ZnO in P6_3mc
functional: r2SCAN
electrons per atom (filled shells, Zn 3d): 9.9
band centre from the valence band top (filled shells, Zn 3d): -4.63 eV
electrons per atom (filled shells, O 2p): 5.4
band centre from the valence band top (filled shells, O 2p): -3.14 eV

Y3Co2Ge4 in C2/m
functional: r2SCAN
electrons per atom (filled shells, Ge 4p): 3.0
band centre from the Fermi level (filled shells, Ge 4p): -3.05 eV

C7H14BrNO in P-1
functional: r2SCAN+rVV10
electrons per atom (filled shells, C 2p): 2.9
band centre from the valence band top (filled shells, C 2p): -5.17 eV
electrons per atom (filled shells, H 1s): 0.7
band centre from the valence band top (filled shells, H 1s): -5.61 eV
electrons per atom (filled shells, O 2p): 4.5
band centre from the valence band top (filled shells, O 2p): -3.67 eV

La2MgCoTe in P4/mmm
functional: r2SCAN+rVV10
electrons per atom (filled shells, La 5d): 2.5
band centre from the Fermi level (filled shells, La 5d): -2.47 eV
electrons per atom (filled shells, La 4f): 0.3
band centre from the Fermi level (filled shells, La 4f): -1.60 eV
electrons per atom (filled shells, Co 3d): 8.0
band centre from the Fermi level (filled shells, Co 3d): -2.10 eV

Pd8AgBi2 in C2/m
functional: r2SCAN
electrons per atom (filled shells, Pd 4d): 9.4
band centre from the Fermi level (filled shells, Pd 4d): -2.42 eV
electrons per atom (filled shells, Ag 4d): 9.8
band centre from the Fermi level (filled shells, Ag 4d): -4.20 eV
electrons per atom (filled shells, Bi 6s): 1.7
band centre from the Fermi level (filled shells, Bi 6s): -11.17 eV

C15H16F3NO4 in P-1
functional: r2SCAN+rVV10
electrons per atom (filled shells, N 2p): 3.4
band centre from the valence band top (filled shells, N 2p): -6.30 eV
electrons per atom (filled shells, F 2p): 5.1
band centre from the valence band top (filled shells, F 2p): -6.50 eV

Tl2Cu(CO3)2 in P2_1/c
functional: r2SCAN+U
electrons per atom (filled shells, C 2p): 1.4
band centre from the valence band top (filled shells, C 2p): -6.33 eV
electrons per atom (filled shells, O 2p): 4.8
band centre from the valence band top (filled shells, O 2p): -3.61 eV

EuTl3 in P6_3/mmc
functional: r2SCAN
electrons per atom (filled shells, Eu 5d): 1.7
band centre from the Fermi level (filled shells, Eu 5d): -2.96 eV
electrons per atom (filled shells, Eu 4f): 6.9
band centre from the Fermi level (filled shells, Eu 4f): -0.49 eV
electrons per atom (filled shells, Tl 6s): 1.4
band centre from the Fermi level (filled shells, Tl 6s): -6.22 eV

Ti2Ni-type Mg2Pd
functional: r2SCAN
electrons per atom (filled shells, Pd 4d): 9.7
band centre from the Fermi level (filled shells, Pd 4d): -3.21 eV

LuRhSn in P-62m
functional: r2SCAN
electrons per atom (filled shells, Lu 5d): 2.1
band centre from the Fermi level (filled shells, Lu 5d): -2.61 eV
electrons per atom (filled shells, Lu 4f): 14
band centre from the Fermi level (filled shells, Lu 4f): -4.73 eV
electrons per atom (filled shells, Rh 4d): 8.4
band centre from the Fermi level (filled shells, Rh 4d): -2.34 eV

K2S2 in P6_3/mmc
functional: r2SCAN+rVV10
electrons per atom (filled shells, K 3p): 6.0
band centre from the valence band top (filled shells, K 3p): -13.56 eV
electrons per atom (filled shells, S 3p): 4.8
band centre from the valence band top (filled shells, S 3p): -2.14 eV

Hf3Mn2Zn in P4/mmm
functional: r2SCAN
electrons per atom (filled shells, Hf 5d): 3.3
band centre from the Fermi level (filled shells, Hf 5d): -2.05 eV
electrons per atom (filled shells, Mn 3d): 5.7
band centre from the Fermi level (filled shells, Mn 3d): -2.26 eV
electrons per atom (filled shells, Zn 3d): 9.9
band centre from the Fermi level (filled shells, Zn 3d): -7.41 eV